First-principles data

an O vacancy near the interface of amorphous SiO2 on amorphous InGaZnO4, 0.1 Å into the amorphous SiO2 from interface 2, at a site bonded to 2 In + 1 Si / HISS (remark: one site in one model; a metastable level in HSE06; a nearby site is lower; a lower state of another sort isn't counted; the same calculation in HSE06 missed its lab check) / Et − Ev (+2/+1), a-InGaZnO4 3.23 eV
missing O atom near the interface of amorphous Al2O3 with amorphous InGaZnO4, z = 1.2 Å into amorphous Al2O3, with z = 0 at interface 1 / TASK (remark: one site in one model; includes a wider rearrangement of the stack; a lower structure may be missing; the same calculation in HSE06 missed its lab check) / Et − Ev (+2/0), a-InGaZnO4 2.36 eV